[r2SCAN + T-matrix and Boltzmann transport] 4H-SiC (P63mc, no. 186), Sn-on-C substitution, 4H polytype, hexagonal C site, neutral charge state, orientationally averaged (remark: this method missed its lab check): defect concentration at which κ_latt(300 K) is 10% below its defect-free value = 1.1e+18 cm^-3, defect concentration at which κ_latt(300 K) is 50% below its defect-free value = 3.6e+19 cm^-3
[r2SCAN + T-matrix and Boltzmann transport] Si, interstitial H atom, charge state -1, free-carrier scattering neglected (remark: this method missed its lab check on dopants that give free carriers): defect concentration at which κ_latt(300 K) is 10% below its defect-free value = 2.6e+19 cm^-3, defect concentration at which κ_latt(300 K) is 50% below its defect-free value = 5.9e+20 cm^-3